First-principles data

Q: What does r²SCAN+rVV10 give for scandium thallium oxide (Sc<sub>4</sub>Tl<sub>2</sub>O) [I4/mmm]?
A: The W<sub>ad</sub> on Al(111) (r²SCAN+rVV10) is 1.80 J/m2, the γ<sub>int</sub> with Al(111) (r²SCAN+rVV10) is 0.28 J/m2 and the r2SCAN+rVV10 wetting ratio with Al(111) is 0.823.

Q: What does r²SCAN+rVV10 give for the Sc-Pd-Al compound Sc<sub>6</sub>Pd<sub>7</sub>Al<sub>16</sub> [Fm-3m]?
A: The W<sub>ad</sub> on Al(111) (r²SCAN+rVV10) is 2.32 J/m2.